With DFT-LDA, we obtain for trigonal Pb2TiS3Se3 [P3m1, No. 156] (remark: doubtful: it includes the strain energy of another functional's geometry) an enthalpy of formation of -0.41 eV/atom.

Calculations on trigonal K2GeSnBi2 [P3m1, No. 156] with HSE06 hybrid DFT yield a mean atomic volume of 36.6 A^3/atom.